Q: What does r²SCAN+rVV10 give for H5In2Re (I4mm)?
A: The electrons per atom (filled shells, H 1s) is 1.0 and the band centre from the valence band top (filled shells, H 1s) is -4.22 eV.

Q: What does r²SCAN give for GaIrRuV (F-43m)?
A: The plasma frequency is 2.38 eV, the rms Fermi velocity is 2.09 ×10⁵ m/s, the resistivity times mean free path is 18.5 ×10⁻¹⁶ Ω m² and the spin polarisation of current is 93 %.

Q: What does r²SCAN give for Ag9Ga2Sr3 (Immm)?
A: The interband ε2 (0.5 eV) is 91, the interband ε2 (0.75 eV) is 67, the interband ε2 (1 eV) is 45, the interband ε2 (1.25 eV) is 26, the interband ε2 (1.5 eV) is 20 and the interband ε2 (2 eV) is 12.

Task: estimate the r²SCAN result for BiCNZr3 (P-3m1).
Answer: interband ε2 (0.5 eV) 107, interband ε2 (0.75 eV) 58, interband ε2 (1 eV) 35, interband ε2 (1.25 eV) 29, interband ε2 (1.5 eV) 28 and interband ε2 (2 eV) 18

Q: What does r²SCAN+U give for BiFe2O6Sn (P1)?
A: The electron density of states mass is 0.74 m_e, the effective density of conduction states at 300 K is 1.6e+19 per cm³, the distance to the next conduction band of its spin is 0.49 eV, the distance to the conduction bottom of the other spin is 1.03 eV, the hole mass is 12 m_e and the hole density of states mass is 8.2 m_e.

Task: estimate the r²SCAN result for BaZnSi (P-6m2).
Answer: shear modulus 34.3 GPa, Young's modulus 83.0 GPa, Poisson ratio 0.21, density 4.78 g/cm³, hydrostatic bulk modulus 47.6 GPa and universal anisotropy index 0.15

Q: What does r²SCAN give for Cr7Ta6 (R-3m)?
A: The states at Fermi level with spin-orbit coupling is 0.80 per eV per atom and the cohesive energy with spin-orbit coupling is 5.29 eV/atom.

Task: estimate the r²SCAN shifted to the HSE06 gap result for Li2NiP2S6 (P312).
Answer: onset of direct absorption at 1 per μm 3.01 eV, calculated onset above band gap 0.20 eV, onset of direct absorption at 10 per μm 3.42 eV, direct absorption at 589 nm 0.00 per μm and efficiency of an ideal solar cell 0.5 μm thick by direct absorption 4.7 %

Task: estimate the r²SCAN result for CoGe3Sc (Cmmm).
Answer: colour CIELAB (L*) 76, colour CIELAB (a*) -3, colour CIELAB (b*) 2 and colour CIELAB (C*) 4

Task: estimate the HSE06 result for F12IRb6 (R-3).
Answer: calculated least direct gap 0.11 eV and calculated band gap with spin-orbit coupling 0.11 eV

Task: estimate the r²SCAN+U result for F7O5V4 (P1).
Answer: elastic constant (C44) 69.9 GPa, elastic constant (C55) 75.7 GPa, elastic constant (C66) 43.5 GPa, elastic constant (C14) -39.3 GPa, elastic constant (C15) -3.9 GPa and elastic constant (C16) 1.6 GPa

Q: What does r²SCAN+rVV10 shifted to the HSE06 gap give for BSSe (P-1)?
A: The onset of direct absorption at 1 per μm is 2.95 eV, the calculated onset above band gap is 0.29 eV, the onset of direct absorption at 10 per μm is 3.07 eV, the direct absorption at 589 nm is 0.00 per μm and the efficiency of an ideal solar cell 0.5 μm thick by direct absorption is 4.9 %.

Q: What does r²SCAN shifted to the HSE06 gap+SOC give for BiLaLi2Se4 (P2/m)?
A: The calculated onset above band gap is 0.56 eV, the onset of direct absorption at 10 per μm is 2.22 eV, the direct absorption at 589 nm is 1.8 per μm and the efficiency of an ideal solar cell 0.5 μm thick by direct absorption is 14.8 %.

Task: estimate the r²SCAN+rVV10 result for C15H10BrClO2S (P-1).
Answer: calculated band gap 3.59 eV

Q: What does HSE06 give for BiCoRhO6 (P312)?
A: The calculated band gap is 0.00 eV.

Task: estimate the r²SCAN result for Ca2Ge4Pd3Sn (P-4m2).
Answer: interband ε2 (0.5 eV) 71, interband ε2 (0.75 eV) 48, interband ε2 (1 eV) 25, interband ε2 (1.25 eV) 18, interband ε2 (1.5 eV) 18 and interband ε2 (2 eV) 15